{"formula": "amorphous oxide of In and Zn in the atomic ratio 2:1", "case": "O atom (bonded to 2 In and 2 Zn; 2.92 Å from the defect) at an O vacancy (charge +2; the missing O was bonded to 4 In; nearest metals In at 2.4 Å, In at 2.4 Å, In at 2.7 Å, In at 2.9 Å and Zn at 3.6 Å)", "xc": "HSE06 on r2SCAN geometries", "remark": "such values missed their lab check; a learned potential made the glass", "C_Q(¹⁷O) [MHz]": 4.32}
{"formula": "amorphous oxide with a metal composition of In:Ga:Zn = 1:4:1", "case": "O atom (bonded to 1 In and 3 Ga; 2.77 Å from the defect) at an O vacancy holding two H (charge 0; as two H on metals; the missing O was bonded to 3 Ga and 1 Zn; nearest metals Ga at 1.7 Å, Ga at 2.0 Å, Ga at 2.4 Å, Zn at 2.7 Å and Ga at 3.5 Å)", "xc": "LAK on r2SCAN geometries", "remark": "such values missed their lab check; a learned potential made the glass", "C_Q(¹⁷O) [MHz]": 3.22}